bare copper(111), reaction SiH2I2 → SiHI2* + H* at a full inhibitor layer of aniline (bound by aniline → C6H6N* + ½ H2; 5.4 per nm²), less one molecule per cell,, 1.48 nm² of surface per supercell | rev-vdW-DF2//r2SCAN+rVV10 (remark: not checked against measurements; the top may be a constrained point on the way into the layer) | saddle-point energy relative to the isolated reactants 0.30 eV | ΔE‡ shift of the TS level by the inhibitor (inhibited − uninhibited, best site on each) 1.07 eV
diamond cubic Si, Mo_Si, charge -1, spin 1/2, about D2d symmetry, nucleus: Mo with 4 Si at 2.41 Å, part of the defect and with the most spin | hybrid DFT (HSE06) (remark: not checked against measurements) | ⁹⁵Mo nuclear quadrupole coupling constant -3.23 MHz | electric field gradient asymmetry parameter 0.00